First-principles data

[Boltzmann equation in r2SCAN+U] V3Ni2CuCa2O12 (P2_1/c), temperature: 300 (remark: without scattering by spins): Tr(κph)/3 at 300 K from the phonon Boltzmann equation at the r2SCAN+U level = 1.87 W m-1 K-1, κ_lat along the lowest-conductivity axis (T = 300 K, BTE, r²SCAN+U) = 1.69 W m-1 K-1, ratio of κph along the most conductive direction to that along the least conductive (300 K, Boltzmann equation, r²SCAN+U) = 1.22
[Boltzmann equation in r2SCAN+U] K4Cu6O5 (P-62c), temperature: 300: Tr(κph)/3 at 300 K from the phonon Boltzmann equation at the r2SCAN+U level = 0.53 W m-1 K-1, κ_lat along the lowest-conductivity axis (T = 300 K, BTE, r²SCAN+U) = 0.42 W m-1 K-1, ratio of κph along the most conductive direction to that along the least conductive (300 K, Boltzmann equation, r²SCAN+U) = 1.79, mean relative phonon linewidth at 300 K (r2SCAN+U) = 7.2 %, proportion of κ_lat carried by intermode tunnelling at 300 K calculated with r2SCAN+U = 48 %
[Boltzmann equation in r2SCAN+U] NiO2 (Pnma), temperature: 300: Tr(κph)/3 at 300 K from the phonon Boltzmann equation at the r2SCAN+U level = 78.63 W m-1 K-1, r2SCAN+U phonon thermal conductivity at 300 K in the direction of poorest heat conduction = 32.94 W m-1 K-1, ratio of the largest to the smallest principal lattice thermal conductivity at 300 K in r2SCAN with a Hubbard U correction = 4.4, mean relative phonon linewidth at 300 K (r2SCAN+U) = 0.3 %, wave-like tunneling fraction of the lattice thermal conductivity at 300 K from the Boltzmann transport equation with r2SCAN+U = 0.29 %
[Boltzmann equation in r2SCAN+U] CuBeO2 (P42/mmc), temperature: 300, grain: 20 (remark: without scattering by spins): Tr(κph)/3 at 300 K from the phonon Boltzmann equation at the r2SCAN+U level = 71.10 W m-1 K-1, κ_lat along the lowest-conductivity axis (T = 300 K, BTE, r²SCAN+U) = 44.62 W m-1 K-1, ratio of κph along the most conductive direction to that along the least conductive (300 K, Boltzmann equation, r²SCAN+U) = 1.89, r2SCAN+U direction-averaged lattice thermal conductivity κL for 20 nm grains at 300 K = 18.9 W m-1 K-1
[Boltzmann equation in r2SCAN+U] Cu3CsO2 (P-3m1), temperature: 300: Tr(κph)/3 at 300 K from the phonon Boltzmann equation at the r2SCAN+U level = 1.23 W m-1 K-1, κ_lat along the lowest-conductivity axis (T = 300 K, BTE, r²SCAN+U) = 0.49 W m-1 K-1, ratio of κph along the most conductive direction to that along the least conductive (300 K, Boltzmann equation, r²SCAN+U) = 3.27, mean fractional linewidth ⟨Γ/ω⟩ at T = 300 K from the r2SCAN+U phonon Boltzmann equation = 4.04 %, wave-like tunneling fraction of the lattice thermal conductivity at 300 K from the Boltzmann transport equation with r2SCAN+U = 12.79 %
[Boltzmann equation in r2SCAN+U] CsTi2V3O12 (R-3c), temperature: 300: Tr(κph)/3 at 300 K from the phonon Boltzmann equation at the r2SCAN+U level = 1.59 W m-1 K-1, κ_lat along the lowest-conductivity axis (T = 300 K, BTE, r²SCAN+U) = 1.48 W m-1 K-1, ratio of κph along the most conductive direction to that along the least conductive (300 K, Boltzmann equation, r²SCAN+U) = 1.22, mean relative phonon linewidth at 300 K (r2SCAN+U) = 5.2 %, proportion of κ_lat carried by intermode tunnelling at 300 K calculated with r2SCAN+U = 53 %
[Boltzmann equation in r2SCAN+U] MnTiO4 (Cmmm), temperature: 300 (remark: without scattering by spins): Tr(κph)/3 at 300 K from the phonon Boltzmann equation at the r2SCAN+U level = 24.14 W m-1 K-1, κ_lat along the lowest-conductivity axis (T = 300 K, BTE, r²SCAN+U) = 18.04 W m-1 K-1, ratio of κph along the most conductive direction to that along the least conductive (300 K, Boltzmann equation, r²SCAN+U) = 1.88
[Boltzmann equation in r2SCAN+U] Pd2Cu2O3 (I4_1/amd), temperature: 300: Tr(κph)/3 at 300 K from the phonon Boltzmann equation at the r2SCAN+U level = 16.08 W m-1 K-1, κ_lat along the lowest-conductivity axis (T = 300 K, BTE, r²SCAN+U) = 14.24 W m-1 K-1, ratio of κph along the most conductive direction to that along the least conductive (300 K, Boltzmann equation, r²SCAN+U) = 1.19, mean fractional linewidth ⟨Γ/ω⟩ at T = 300 K from the r2SCAN+U phonon Boltzmann equation = 0.79 %, wave-like tunneling fraction of the lattice thermal conductivity at 300 K from the Boltzmann transport equation with r2SCAN+U = 2.01 %
[Boltzmann equation in r2SCAN+U] V3Ni2BiAg2O12 (I4_1/acd), temperature: 300 (remark: without scattering by spins): Tr(κph)/3 at 300 K from the phonon Boltzmann equation at the r2SCAN+U level = 1.06 W m-1 K-1, κ_lat along the lowest-conductivity axis (T = 300 K, BTE, r²SCAN+U) = 1.05 W m-1 K-1, ratio of κph along the most conductive direction to that along the least conductive (300 K, Boltzmann equation, r²SCAN+U) = 1.02
[Boltzmann equation in r2SCAN+U] Ta2TiO6 (P4_2/mnm), temperature: 300 (remark: without scattering by spins): Tr(κph)/3 at 300 K from the phonon Boltzmann equation at the r2SCAN+U level = 8.16 W m-1 K-1, κ_lat along the lowest-conductivity axis (T = 300 K, BTE, r²SCAN+U) = 6.77 W m-1 K-1, ratio of κph along the most conductive direction to that along the least conductive (300 K, Boltzmann equation, r²SCAN+U) = 1.31
[Boltzmann equation in r2SCAN+U] Ni16Mg9O32 (R3), temperature: 300 (remark: without scattering by spins): Tr(κph)/3 at 300 K from the phonon Boltzmann equation at the r2SCAN+U level = 6.85 W m-1 K-1, κ_lat along the lowest-conductivity axis (T = 300 K, BTE, r²SCAN+U) = 6.51 W m-1 K-1, ratio of κph along the most conductive direction to that along the least conductive (300 K, Boltzmann equation, r²SCAN+U) = 1.16
[Boltzmann equation in r2SCAN+U] Ag7Mg3Co7Pt3Au6O26 (R3), temperature: 300, grain: 50: Tr(κph)/3 at 300 K from the phonon Boltzmann equation at the r2SCAN+U level = 11.89 W m-1 K-1, κ_lat along the lowest-conductivity axis (T = 300 K, BTE, r²SCAN+U) = 10.39 W m-1 K-1, ratio of κph along the most conductive direction to that along the least conductive (300 K, Boltzmann equation, r²SCAN+U) = 1.43, mean fractional linewidth ⟨Γ/ω⟩ at T = 300 K from the r2SCAN+U phonon Boltzmann equation = 0.55 %, r2SCAN+U direction-averaged lattice thermal conductivity κL for 50 nm grains at 300 K = 4.3 W m-1 K-1
[Boltzmann equation in r2SCAN+U] Cu10SrO6 (P2_1/c), temperature: 300: Tr(κph)/3 at 300 K from the phonon Boltzmann equation at the r2SCAN+U level = 1.04 W m-1 K-1, κ_lat along the lowest-conductivity axis (T = 300 K, BTE, r²SCAN+U) = 0.91 W m-1 K-1, ratio of κph along the most conductive direction to that along the least conductive (300 K, Boltzmann equation, r²SCAN+U) = 1.38, mean relative phonon linewidth at 300 K (r2SCAN+U) = 3.4 %, proportion of κ_lat carried by intermode tunnelling at 300 K calculated with r2SCAN+U = 42 %
[Boltzmann equation in r2SCAN+U] lithium vanadium oxyfluoride (P-3m1), temperature: 300 (remark: without scattering by spins): Tr(κph)/3 at 300 K from the phonon Boltzmann equation at the r2SCAN+U level = 7.55 W m-1 K-1, r2SCAN+U phonon thermal conductivity at 300 K in the direction of poorest heat conduction = 3.51 W m-1 K-1, ratio of the largest to the smallest principal lattice thermal conductivity at 300 K in r2SCAN with a Hubbard U correction = 2.8
[Boltzmann equation in r2SCAN+U] sodium cuprate(III) (Cmcm), temperature: 300: Tr(κph)/3 at 300 K from the phonon Boltzmann equation at the r2SCAN+U level = 8.35 W m-1 K-1, r2SCAN+U phonon thermal conductivity at 300 K in the direction of poorest heat conduction = 3.96 W m-1 K-1, ratio of the largest to the smallest principal lattice thermal conductivity at 300 K in r2SCAN with a Hubbard U correction = 4.2, mean relative phonon linewidth at 300 K (r2SCAN+U) = 2.7 %, wave-like tunneling fraction of the lattice thermal conductivity at 300 K from the Boltzmann transport equation with r2SCAN+U = 5.16 %
[Boltzmann equation in r2SCAN+U] Ni6SiO8 (Fm-3m), temperature: 300 (remark: without scattering by spins): Tr(κph)/3 at 300 K from the phonon Boltzmann equation at the r2SCAN+U level = 16.29 W m-1 K-1, r2SCAN+U phonon thermal conductivity at 300 K in the direction of poorest heat conduction = 16.3 W m-1 K-1, ratio of κph along the most conductive direction to that along the least conductive (300 K, Boltzmann equation, r²SCAN+U) = 1.00